Ga2Na2Se6Si (space group I4/mcm) / HSE06 / calculated min. direct gap 2.64 eV